monoclinic cesium sodium zinc bromide CsNaZnBr4 (#11) by r2SCAN+rVV10 → ⟨q_Bader⟩(Cs) 0.86 e, ⟨q_Bader⟩(Na) 0.89 e, ⟨q_Bader⟩(Zn) 1.00 e, ⟨q_Bader⟩(Br) -0.69 e
HfNiPdZn (F-43m) by r²SCAN → ⟨q_Bader⟩(Hf) 1.70 e, ⟨q_Bader⟩(Ni) -0.70 e, ⟨q_Bader⟩(Pd) -1.11 e, ⟨q_Bader⟩(Zn) 0.11 e
CuNbO3 (R-3c) by r²SCAN → ⟨q_Bader⟩(Cu) 0.85 e, ⟨q_Bader⟩(Nb) 2.84 e, ⟨q_Bader⟩(O) -1.23 e
rhombohedral TlBiSeS (#160) by r2SCAN+rVV10 → ⟨q_Bader⟩(Tl) 0.58 e, ⟨q_Bader⟩(Bi) 1.24 e, ⟨q_Bader⟩(Se) -0.84 e, ⟨q_Bader⟩(S) -0.98 e
Sr4CoRe2O12 (R-3m) by r2SCAN+U → ⟨q_Bader⟩(Sr) 1.67 e, ⟨q_Bader⟩(Co) 1.48 e, ⟨q_Bader⟩(Re) 3.09 e, ⟨q_Bader⟩(O) -1.19 e
monoclinic Li4Ni3Mn(PO4)4 (#6) by r2SCAN+U → ⟨q_Bader⟩(Li) 0.91 e, ⟨q_Bader⟩(Ni) 1.42 e, ⟨q_Bader⟩(Mn) 1.60 e, ⟨q_Bader⟩(P) 3.85 e, ⟨q_Bader⟩(O) -1.56 e
monoclinic thallium magnesium indium chloride TlMg2In2Cl7 (#12) by r2SCAN+rVV10 → ⟨q_Bader⟩(Tl) 0.80 e, ⟨q_Bader⟩(Mg) 1.74 e, ⟨q_Bader⟩(In) 0.81 e, ⟨q_Bader⟩(Cl) -0.84 e
orthorhombic zirconium titanium nitride ZrTiN (#59) by r²SCAN → ⟨q_Bader⟩(Zr) 0.68 e, ⟨q_Bader⟩(Ti) 1.29 e, ⟨q_Bader⟩(N) -1.97 e